Simulation summary

rev-vdW-DF2 on r²SCAN+rVV10 geometries gives the reaction Hf-O + HBr → Hf-Br + H-O of one molecule with one Hf-O bond in amorphous HfSiO4 (at one 2.11 Å bond picked as typical, with the attacked Hf bonded to 6 O, and the leaving O to 1 Si and 2 Hf at angles of 92° and 135° to the bond) (remark: barely checked against measurements; a learned potential made the glass; probably about 0.2 eV too low, to judge by coupled cluster on molecules; the search is unsure in glasses with a metal; the attacked bond doesn't fully break) a transition-state energy (relative to the free gas and the empty glass) of 1.64 eV.
PBE0-D3(BJ) on r²SCAN+rVV10 geometries predicts that the reaction Si-O + CH3OH → Si-OCH3 + H-O of one molecule with one Si-O bond in organosilicate glass (SiCOH) with CH3/Si = 1/3 (Si30C10O55H30 model) (at one 1.64 Å bond picked as typical, with the attacked Si bonded to 3 O and 1 C, and the leaving O to 2 Si at an angle of 132° to the bond) (remark: barely checked against measurements; the glass is a bond-switching model; probably about 0.2 eV too low, to judge by coupled cluster on molecules) has a transition-state energy (relative to the free gas and the empty glass) of 1.28 eV and an activation barrier (from the molecule's lowest state beside the bond) of 1.71 eV.
rev-vdW-DF2 on r²SCAN+rVV10 geometries predicts that the reaction Nb-O + H2S → Nb-SH + H-O of one molecule with one Nb-O bond in Nb2O5 glass (at one 1.94 Å bond picked as typical, with the attacked Nb bonded to 7 O, and the leaving O to 2 Nb at an angle of 166° to the bond) (remark: barely checked against measurements; a learned potential made the glass; other bonds change too; probably about 0.2 eV too low, to judge by coupled cluster on molecules; the search is unsure in glasses with a metal; the attacked bond doesn't fully break) has a transition-state energy (relative to the free gas and the empty glass) of 0.75 eV and an activation barrier (from the molecule's lowest state beside the bond) of 0.29 eV.
HSE06-D3(BJ)//r²SCAN+rVV10 predicts that the reaction O-H* + InMe3 → O-InMe2* + CH4 (first ligand exchange) on hydroxylated wurtzite ZnO(10-10), with 3.0 terminal OH, 3.0 bridging OH and 3.0 H2O per nm² (1.34 nm² cell) (remark: r2SCAN+rVV10 missed its lab check on barriers) has a transition-state energy (relative to the separated reactants) of -0.35 eV and a reverse barrier (from the adsorbed products) of 1.94 eV.